DFT results

HSE06 on r2SCAN geometries run on non-crystalline InGaZnO4, O atom (bonded to 3 In and 1 Zn; to 2 In, 1 Ga and 1 Zn without the defect; 2.34 Å from the defect) at an O vacancy (charge +2; the missing O was bonded to 2 In and 1 Zn; nearest metals In at 2.0 Å, In at 2.1 Å, Zn at 2.8 Å, Zn at 3.5 Å and Ga at 3.6 Å) (remark: such values missed their lab check; a learned potential made the glass; includes a lasting rearrangement of the glass; the sign means little, as η is near 1) finished: ¹⁷O quadrupolar coupling constant C_Q = -5.67 MHz
LAK on r2SCAN geometries run on amorphous In-Ga oxide (In:Ga = 1:1), O atom (bonded to 3 In and 1 Ga; 3.34 Å from the defect) at interstitial H (charge +1; as a hydroxyl; nearest metals Ga at 2.5 Å, Ga at 2.6 Å, In at 2.7 Å, In at 3.0 Å and In at 3.0 Å) (remark: such values missed their lab check; a learned potential made the glass) finished: ¹⁷O quadrupolar coupling constant C_Q = 2.46 MHz
r2SCAN meta-GGA run on amorphous multicomponent oxide with In, Ga and Zn cations in a mole ratio of 1:1:4, O atom (bonded to 1 Ga and 3 Zn; 2.67 Å from the defect) at interstitial H (charge -1; as H on metal; nearest metals Zn at 1.7 Å, Zn at 1.8 Å, Zn at 2.2 Å, Zn at 2.7 Å and Zn at 2.9 Å) (remark: such values missed their lab check; a learned potential made the glass; usually not the lowest form at this charge) finished: ¹⁷O quadrupolar coupling constant C_Q = -1.46 MHz, electric field gradient asymmetry parameter = 0.88
HSE06 on r2SCAN geometries run on amorphous multicomponent oxide with In, Ga and Zn cations in a mole ratio of 5:1:6, O atom (bonded to 3 In and 1 Zn at 2.03 to 2.24 Å), defect-free, quenched sample 3 (remark: such values missed their lab check; a learned potential made the glass) finished: ¹⁷O quadrupolar coupling constant C_Q = 0.71 MHz
LAK on r2SCAN geometries run on amorphous multicomponent oxide with In, Ga and Zn cations in a mole ratio of 2:1:2, O atom (neighbours Zn at 1.98 Å (which has 4 O), Zn at 2.07 Å (4 O), In at 2.16 Å (6 O), In at 2.18 Å (6 O); 2.74 Å from the defect) at an O vacancy holding one H (charge +1; as H on metal; the missing O was bonded to 2 Ga and 1 Zn; nearest metals Ga at 1.8 Å, Zn at 2.1 Å, Ga at 2.3 Å, Zn at 2.9 Å and In at 3.2 Å) (remark: such values missed their lab check; a learned potential made the glass) finished: ¹⁷O quadrupolar coupling constant C_Q = 2.59 MHz, electric field gradient asymmetry parameter = 0.36
LAK on r2SCAN geometries run on amorphous InZnO_x (In/Zn = 1/5), O atom (bonded to 2 In and 2 Zn; 3.82 Å from the defect) at interstitial H (charge -1; as a hydroxyl; nearest metals Zn at 2.3 Å, Zn at 2.3 Å, In at 2.5 Å, Zn at 2.6 Å and Zn at 2.6 Å) (remark: such values missed their lab check; a learned potential made the glass; it may ionize in a larger cell; metals trap two of the electrons, and in HSE06 such forms are almost never as stable as charge +1; includes a lasting rearrangement of the glass) finished: ¹⁷O quadrupolar coupling constant C_Q = 2.08 MHz
HSE06 on r2SCAN geometries run on amorphous In-Ga-Zn oxide (In:Ga:Zn = 1:3:6), O atom (bonded to 1 Ga and 2 Zn at 1.80 to 1.91 Å), defect-free, quenched sample 3 (remark: such values missed their lab check; a learned potential made the glass) finished: ¹⁷O quadrupolar coupling constant C_Q = 3.99 MHz
LAK on r2SCAN geometries run on amorphous In-Ga-Zn oxide (In:Ga:Zn = 4:2:3), O atom (bonded to 4 Zn; 3.35 Å from the defect) at an O vacancy holding one H (charge +1; as H on metal; the missing O was bonded to 1 In, 1 Ga and 2 Zn; nearest metals Zn at 1.9 Å, Zn at 2.0 Å, Ga at 2.9 Å, Ga at 3.0 Å and In at 3.7 Å) (remark: such values missed their lab check; a learned potential made the glass; includes a lasting rearrangement of the glass) finished: ¹⁷O quadrupolar coupling constant C_Q = -1.38 MHz